{"formula": "HI adsorbed on Al-terminated θ-CuAl2(001)", "xc": "rev-vdW-DF2", "remark": "some starts fell apart, so it may be short-lived", "internal I-H bond length of the adsorbate [Å]": 1.67}
{"formula": "HI adsorbed on Ru(0001) precovered with 7.9 Cl per nm²", "case": "1.02 nm² cell", "xc": "rev-vdW-DF2", "remark": "an adsorbed state may be short-lived", "internal I-H bond length of the adsorbate [Å]": 1.63}